Simulation summary

compound & case & method & mean bond length from Ga to the ligand's phenolic O [Å] & mean bond length from Ga to water [Å] & number of hydrogen bonds donated to the outer waters & number of hydrogen bonds accepted from the outer waters \\
\hline
[Ga(C$_{6}$H$_{4}$O$_{2}$)(H$_{2}$O)$_{4}$]⁺ cation in water & octahedral, singlet, ligand bound by 2 phenolic O; ligand, in any protonation state: catecholate & B3LYP-D4/C-PCM with 12 explicit outer waters & 1.958 & 2.026 & 8 & 6 \\